DFT results

With r²SCAN, we obtain for YRh2Cu3 (P6/mmm) a mean net atomic charge of Y from Bader analysis of 1.76 e, a mean net atomic charge of Rh from Bader analysis of -0.71 e and a mean net atomic charge of Cu from Bader analysis of -0.11 e.
With r²SCAN, we obtain for Nb5ZnB2 (I4/mcm) a mean net atomic charge of Nb from Bader analysis of 0.80 e, a mean net atomic charge of Zn from Bader analysis of -1.21 e and a mean net atomic charge of B from Bader analysis of -1.39 e.
With r²SCAN+rVV10, we obtain for monoclinic Be(NH3)2Cl2 (P21/c) a mean net atomic charge of Be from Bader analysis of 1.73 e, a mean net atomic charge of N from Bader analysis of -1.34 e, a mean net atomic charge of H from Bader analysis of 0.44 e and a mean net atomic charge of Cl from Bader analysis of -0.83 e.
Calculations on trigonal LiAgRhF6 (P-31c) with r²SCAN yield a mean net atomic charge of Li from Bader analysis of 0.92 e, a mean net atomic charge of Ag from Bader analysis of 1.09 e, a mean net atomic charge of Rh from Bader analysis of 1.86 e and a mean net atomic charge of F from Bader analysis of -0.64 e.
Calculations on monoclinic K2Ti4O9 (C2/m) with r²SCAN yield a mean net atomic charge of K from Bader analysis of 0.87 e, a mean net atomic charge of Ti from Bader analysis of 2.30 e and a mean net atomic charge of O from Bader analysis of -1.22 e.
Calculations on monoclinic Na3Mn2USe6 (C2/m) with r²SCAN yield a mean net atomic charge of Na from Bader analysis of 0.86 e, a mean net atomic charge of Mn from Bader analysis of 1.21 e, a mean net atomic charge of U from Bader analysis of 2.03 e and a mean net atomic charge of Se from Bader analysis of -1.17 e.
Calculations on K2InSb (Pbcm) with r²SCAN+rVV10 yield a mean net atomic charge of K from Bader analysis of 0.74 e, a mean net atomic charge of In from Bader analysis of -0.15 e and a mean net atomic charge of Sb from Bader analysis of -1.33 e.
Calculations on Tl3TiBr7 (Cm) with r²SCAN+rVV10 yield a mean net atomic charge of Tl from Bader analysis of 0.70 e, a mean net atomic charge of Ti from Bader analysis of 1.93 e and a mean net atomic charge of Br from Bader analysis of -0.58 e.
With r²SCAN+rVV10, we obtain for triclinic C6H14MgN8O14 (P-1) a mean net atomic charge of Mg from Bader analysis of 1.78 e, a mean net atomic charge of C from Bader analysis of 0.62 e, a mean net atomic charge of O from Bader analysis of -0.84 e, a mean net atomic charge of N from Bader analysis of -0.20 e and a mean net atomic charge of H from Bader analysis of 0.56 e.
Calculations on orthorhombic ScNiGe (Pnma) with r²SCAN yield a mean net atomic charge of Sc from Bader analysis of 1.59 e, a mean net atomic charge of Ni from Bader analysis of -0.72 e and a mean net atomic charge of Ge from Bader analysis of -0.87 e.
With r²SCAN, we obtain for orthorhombic MnFe5Al4 (Pmm2) a mean net atomic charge of Mn from Bader analysis of 0.13 e, a mean net atomic charge of Fe from Bader analysis of -0.77 e and a mean net atomic charge of Al from Bader analysis of 0.93 e.
With r²SCAN, we obtain for SrYGe3 (Cmcm) a mean net atomic charge of Sr from Bader analysis of 1.38 e, a mean net atomic charge of Y from Bader analysis of 1.61 e and a mean net atomic charge of Ge from Bader analysis of -1.00 e.
Calculations on monoclinic VCoSi (P21/m) with r²SCAN yield a mean net atomic charge of V from Bader analysis of 1.10 e, a mean net atomic charge of Co from Bader analysis of -0.71 e and a mean net atomic charge of Si from Bader analysis of -0.39 e.
Calculations on orthorhombic Sc5Ga6Al (Immm) with r²SCAN yield a mean net atomic charge of Sc from Bader analysis of 1.35 e, a mean net atomic charge of Ga from Bader analysis of -1.13 e and a mean net atomic charge of Al from Bader analysis of 0.06 e.
With r²SCAN+U, we obtain for orthorhombic Cr2TiO5 (Cmcm) a mean net atomic charge of Cr from Bader analysis of 1.89 e, a mean net atomic charge of Ti from Bader analysis of 2.36 e and a mean net atomic charge of O from Bader analysis of -1.23 e.
Calculations on tetragonal Ta2MnRh9 (P4/mmm) with r²SCAN yield a mean net atomic charge of Ta from Bader analysis of 1.61 e, a mean net atomic charge of Mn from Bader analysis of 0.89 e and a mean net atomic charge of Rh from Bader analysis of -0.46 e.
Calculations on Zr2CoP (P21/m) with r²SCAN yield a mean net atomic charge of Zr from Bader analysis of 1.48 e, a mean net atomic charge of Co from Bader analysis of -1.33 e and a mean net atomic charge of P from Bader analysis of -1.64 e.
Calculations on orthorhombic Pd8Ge2As (Immm) with r²SCAN yield a mean net atomic charge of Pd from Bader analysis of -0.14 e, a mean net atomic charge of Ge from Bader analysis of 0.47 e and a mean net atomic charge of As from Bader analysis of 0.18 e.
Calculations on orthorhombic CoSc2IO8 (Cmmm) with r²SCAN yield a mean net atomic charge of Co from Bader analysis of 1.72 e, a mean net atomic charge of Sc from Bader analysis of 2.14 e, a mean net atomic charge of I from Bader analysis of 3.71 e and a mean net atomic charge of O from Bader analysis of -1.21 e.
Calculations on trigonal CeNi(PO4)2 (P-3m1) with r²SCAN+U yield a mean net atomic charge of Ce from Bader analysis of 2.51 e, a mean net atomic charge of Ni from Bader analysis of 1.49 e, a mean net atomic charge of P from Bader analysis of 3.90 e and a mean net atomic charge of O from Bader analysis of -1.47 e.
With r²SCAN+rVV10, we obtain for monoclinic Pb6S5 (C2/m) a mean net atomic charge of Pb from Bader analysis of 0.86 e and a mean net atomic charge of S from Bader analysis of -1.04 e.
Calculations on monoclinic Na3Ta2NbN6 (C2/m) with r²SCAN yield a mean net atomic charge of Na from Bader analysis of 0.85 e, a mean net atomic charge of Ta from Bader analysis of 2.61 e, a mean net atomic charge of Nb from Bader analysis of 2.46 e and a mean net atomic charge of N from Bader analysis of -1.70 e.
Calculations on tetragonal Ag4TeF10 (I4/m) with r²SCAN yield a mean net atomic charge of Ag from Bader analysis of 1.08 e, a mean net atomic charge of Te from Bader analysis of 2.74 e and a mean net atomic charge of F from Bader analysis of -0.71 e.
With r²SCAN+rVV10, we obtain for monoclinic InSnIBr4 (C2/m) a mean net atomic charge of In from Bader analysis of 1.45 e, a mean net atomic charge of Sn from Bader analysis of 1.10 e, a mean net atomic charge of I from Bader analysis of -0.42 e and a mean net atomic charge of Br from Bader analysis of -0.53 e.